Computed values

the reaction ZrI4* + SiCl3* → ZrI3* + SiCl3I* on Si-terminated ZrSi2(021) (axes c < a < b) was studied in rev-vdW-DF2 (remark: close to its periodic image, so may depend on the cell's size), where its transition-state Zr–I bond length for the bond being broken equals 3.48 Å, its I···Si distance in the TS geometry (bond making) equals 4.07 Å, its absolute value of the transition-state imaginary frequency, frozen slab equals 20 1/cm, its net QTAIM charge on the adsorbate in the transition state equals -0.60 e and its ZPE difference between transition state and initial state equals 0.01 eV.